Task: estimate the DFT (PBEsol) result for diffusion of the pair of substitutional Mo and a vacancy on Al sites in bulk Al3Sc (remark: the same calculation in r2SCAN missed its lab check).
Answer: E<sub>m</sub> 1.96 eV

Task: estimate the ωB97X-D3(BJ) result for the transition state of the gas-phase ligand exchange HfF4 + SiCl(CH3)3 → HfClF3 + SiF(CH3)3 (singlet path).
Answer: interatomic distance R(Si-F) of the incipient bond 1.95 Å and MBO of the forming Si–F bond 0.45